First-principles data

compound & symmetry & system & functional & result \\
\hline
BeHgZn6S8 & P3m1 & - & PBE+D3(BJ) & electron band mass 0.22 mₑ \\
Cu$_2$GaScO$_4$ & P-3m1 & - & MACE-MPA-0 (machine-learned potential) & C$_{44}$ 25.57 GPa \\
CdSSe4 & Pmn21 & +1.6% uniaxial strain along [100] & r2SCAN+D3(BJ) & lattice parameter along the a axis 7.756 Å; b 7.150 Å; cell length c 6.930 Å; density ρ 3.978 g/cc; average nearest-neighbor distance ⟨d$_{NN}$⟩ 2.350 Å; min. Se–1NN distance 2.135 Å \\
Au$_4$Cd & R-3m & - & PET-MAD-S 1.6 (machine-learned potential) & atomic volume 18.2 Å^3/atom \\
KLiTa2O6 & R3 & +1.5% biaxial strain in the (0001) plane & LDA & calculated band gap 2.49 eV \\
ordered Rb$_3$OCl$_{0.5}$I$_{0.5}$ & P4/mmm & - & MACE-MPA-0 (machine-learned potential) & ΔE$_f$ -1.35 eV per atom \\
Pb3Ge5 & Pm & - & PBEsol & ΔE$_f$ 0.20 eV per atom \\
MgCu$_3$O$_4$ & Amm2 & - & r2SCAN & ΔE$_f$ -1.10 eV per atom \\